formula; case; functional; remark; energy relative to AbC AcA stacking [meV per unit cell]; spacing of the atomic planes bounding the van der Waals gap [Å]; electrostatic potential step Δφ across the slab (vacuum above minus below) [mV]
antiparallel bilayer of H-WTe2 on PtS2 with its upper layer shifted 5/6 of the cell's long diagonal from AbC CbC stacking; sites lettered from the bottom, anions in capitals, strained to a common lattice, AbC AcA is at 1/3; r2SCAN+rVV10; not checked against measurements; 70.93; 3.676; 187.2